According to ωB97X-D3(BJ), the entrance-channel complex of the gas-phase Al(CH3)2(NH2) + NH3 → Al(CH3)(NH2)2 + CH4 protolysis (singlet spin state) has a hydrogen–carbon distance for the bond that the reaction forms of 3.21 angstrom and a H-C Mayer bond order (bond formed by the reaction) of 0.00.
At the RPBE//rev-vdW-DF2 level, O2* cracking to 2 atomic O* on a HfN(100) slab with an Hf/N mixed termination (remark: not checked against measurements) shows an energy change of the surface reaction, each species adsorbed on its own of -3.43 eV.
According to RPBE//r2SCAN+rVV10, the reaction H2S(g) → S(surface) + H2(g) on clean Nb(110) surface after uptake of 3.3 S atoms/nm² (0.92 nm² supercell) (remark: r2SCAN+rVV10 missed its lab check) has a ΔEr averaged over coverage from 0 to this value of -2.94 eV.
At the optB88-vdW//rev-vdW-DF2 level, MoOCl4* + H* → MoOCl3* + HCl* on Si-terminated Mo3Si(110) with a H precoverage of 14.8 per nm² (supercell area of 1.35 nm²) (remark: the same calculation in rev-vdW-DF2 missed its lab check on clean surfaces' barriers; the layer rearranges into a higher form than its reference, and a lower one may exist; it may split as it lands; the barrier may be too high, as the path starts above the reactants' lowest state; the barrier may be too low, as DFT didn't follow the whole path) shows a reaction barrier referenced to the separately adsorbed reactants of 1.97 eV.
According to rev-vdW-DF2, AbA-BcB-CbC-AcA-CaC-stacked 5L WS2 (stacking order: bottom → top, anions: uppercase) (remark: not checked against measurements; this method probably binds layers somewhat too strongly) has an interlayer binding energy per interface of 22.71 meV/Å².
At the r2SCAN molecular dynamics level, the Si recoil in GeSi (space group F-43m) (single 29.7 eV recoil along [-1 0.15 0.55] in a 144-atom cell at 0 K, 4-fold Ge coordination, launched 46° from the vector to a bonded neighbour, initial line of flight passing 1.1 Å from the Ge atom 4.5 Å ahead) shows an E_pot(t = 3.97 fs) − E_pot(perfect crystal) of 1.81 eV, an E_pot(t = 4.78 fs) − E_pot(perfect crystal) of 2.51 eV, an E_pot(t = 7.29 fs) − E_pot(perfect crystal) of 4.81 eV, an E_pot(t = 10.8 fs) − E_pot(perfect crystal) of 6.42 eV, an E_pot(t = 16.22 fs) − E_pot(perfect crystal) of 6.38 eV and an E_pot(t = 25.18 fs) − E_pot(perfect crystal) of 16.39 eV.
According to HSE06 ΔSCF, a C atom (bonded to 1 O at 1.43 Å and 3 Si at 1.90 to 1.95 Å; 3.0 Å from the defect's centre; 0.8 Å into the 4H-SiC from the interface at the C face (000-1) of 4H-SiC) at interstitial H (charge +1; at the interface at the C face (000-1) of 4H-SiC) in a stack of nitrided SiO2 layer on the basal faces of 4H-SiC (remark: atoms' shifts narrowly missed their lab check; one small model of the interface) has a shift in the carbon 1s core-electron binding energy from its mean inside the pristine 4H-SiC of 2.85 eV.
According to rev-vdW-DF2, SiH2I(ads) → SiH2(ads) + I(ads) on Ti5Si3(0001) with mixed Si/Ti termination (remark: not checked against measurements; the program warned about an electronic state) has an energy change of the surface reaction, each species adsorbed on its own of -1.06 eV.
At the HSE06 level, an In dopant on a Hf site adjacent to a S dopant on an O site (In_{Hf}–S_{O}) in monoclinic HfO2 (space group P21/c) (charge 0, spin 1/2, on the O site with 3 Hf at a mean 2.08 Å, about C1 symmetry, nucleus: Hf with 6 O at 2.04 to 2.22 Å and 1 S at 2.84 Å, 2.84 Å from the atom with the most spin) (remark: this charge is never the stable one; the isotropic part lacks core polarization) shows a ¹⁷⁷Hf HFC principal value Aii (lowest in magnitude) of 5.76 MHz, a ¹⁷⁷Hf principal hyperfine coupling constant (middle by magnitude) of 6.02 MHz and a principal component of A(¹⁷⁷Hf) with the largest absolute value of 16.9 MHz.
At the optB88-vdW//rev-vdW-DF2 level, CCHCHCO(ads) → CHCHC(ads) + CO(ads) on Pt(111) (remark: the same calculation in rev-vdW-DF2 missed its lab check) shows a reaction barrier measured from the adsorbed reactant of 0.94 eV.
According to rev-vdW-DF2, CHCO adsorbed on Ir(100) (remark: this method missed its lab check) has a ΔE_form with CH4, H2O and H2 gases as the energy reference of 1.96 eV.
According to r2SCAN-D4//ωB97X-D3(BJ), the oxidative addition reaction Ru(CH2CHCHCH2)(CO)2 + CH4 → RuH(CH2CHCHCH2)(CH3)(CO)2 in the gas phase (remark: the same calculation in ωB97M-V missed its lab check on activation energies) has a relative enthalpy ΔH of the singlet TS in step 1 of 2 at 298 K (separated reactants as zero) of 43.1 kJ mol⁻¹.